Crystal	Symmetry	System	Theory	Remark	Result	measured
tetragonal KCl2	I4/mmm, #139	-	r2SCAN	-	mean atomic volume 32.4 A^3/atom	-
hexagonal SnCoO2	P63/mmc, #194	-	PBEsol	-	minimum optical phonon frequency ω_min at the Γ point (imaginary modes negative) 31.82 cm-1	-
InGa4As2Sb3	Imm2	-1% biaxial strain in the (001) plane	HISS	-	calculated energy band gap 0.87 eV	-
SrGa2O4	P21	-	LDA	-	calculated energy band gap 3.00 eV	SrGa2O4 (phase not stated): optical gap 4.7 eV (optical absorption)
tetragonal SrBa4O5	I4/m, #87	+1.12% shear strain between [110] and [001]	r2SCAN	-	elastic strain energy 0.296 meV/atom; shearing stress (τ) 0.414 GPa	-
cubic AgCu4Y	F-43m, #216	-	r2SCAN	-	electronic density of states near the Fermi level (within about 0.2 eV) 0.580 states/eV per atom; intraband plasma frequency ω_p (isotropic average) 3.493 eV; ρ_0λ averaged over transport directions 15.20 10⁻¹⁶ Ω m²	-
tetragonal ZnNa2SiTe4	I-4, #82	-	LDA	-	E_f -0.45 eV per atom	-
orthorhombic InAl3O4Cl4	Fmm2, #42	-	HLE17	-	effective mass of electrons 0.62 m0	-
half-Heusler PtTiGe	F-43m, #216	-1.6% biaxial strain in the (001) plane	r2SCAN	-	elastic strain energy 5.803 meV/atom; average in-plane stress (σ_xx + σ_yy)/2 (tensile > 0) -3.202 GPa	-
rhombohedral VS2	R3m, #160	-3.6% uniaxial strain along [1-100]	r2SCAN+rVV10	-	net magnetic moment μ 0.32 Bohr magnetons per atom	-
cubic ZnFe3	Pm-3m, #221	-	r2SCAN	without LO-TO splitting	highest-frequency Γ mode without LO–TO splitting 297 cm-1	-
monoclinic Al3InAs4	Pm, #6	-	LDA	doubtful	effective mass of electrons 0.29 m0	-